Simulation summary

[r²SCAN + spin-orbit coupling] tetragonal intermetallic CrFe₃Ni₁₂ in P4/mmm: magnetic anisotropy constant = 0.098 MJ/m³, magnetic anisotropy energy = 0.0067 meV per magnetic atom, magnetic anisotropy field = 0.18 T, magnetic hardness parameter = 0.26, bound on the energy product = 170 kJ/m³
[r²SCAN + spin-orbit coupling] orthorhombic intermetallic Zr₆MoCo₅ in Cmmm: magnetic anisotropy constant = 0.0030 MJ/m³, magnetic anisotropy energy = 0.0007 meV per magnetic atom
[r²SCAN + spin-orbit coupling] Cr2MnRuN in Amm2: magnetic anisotropy constant = 1.77 MJ/m³
[r²SCAN + spin-orbit coupling] tetragonal Mn₂Co₂Ir₂AlSi in P4̄m2: magnetic anisotropy constant = -1.10 MJ/m³, magnetic anisotropy energy = -0.17 meV per magnetic atom
[r²SCAN + spin-orbit coupling] tetragonal GdY(PO₄)₂ in I4̄m2: magnetic anisotropy constant = 0.045 MJ/m³, magnetic anisotropy energy = 0.041 meV per magnetic atom
[r²SCAN + spin-orbit coupling] trigonal intermetallic MnFe₄Zn in P3̄m1: magnetic anisotropy constant = -0.47 MJ/m³, magnetic anisotropy energy = -0.043 meV per magnetic atom
[r²SCAN + spin-orbit coupling] tetragonal intermetallic V₂FeCo₉ in P4/mmm: magnetic anisotropy constant = -0.12 MJ/m³, magnetic anisotropy energy = -0.0082 meV per magnetic atom
[r²SCAN + spin-orbit coupling] TaCrPd6 in P4/mmm: magnetic anisotropy constant = 0.041 MJ/m³, magnetic anisotropy energy = 0.031 meV per magnetic atom
[r²SCAN + spin-orbit coupling] orthorhombic intermetallic ScMnGa in Imma: magnetic anisotropy constant = 0.048 MJ/m³, magnetic anisotropy energy = 0.016 meV per magnetic atom
[r²SCAN + spin-orbit coupling] TiPd5Al4 in P4/mmm: magnetic anisotropy constant = -0.047 MJ/m³, magnetic anisotropy energy = -0.043 meV per magnetic atom
[r²SCAN + spin-orbit coupling] monoclinic MgTi₂S₄ (magnesium titanium sulfide) in C2/m: magnetic anisotropy constant = 0.045 MJ/m³, magnetic anisotropy energy = 0.018 meV per magnetic atom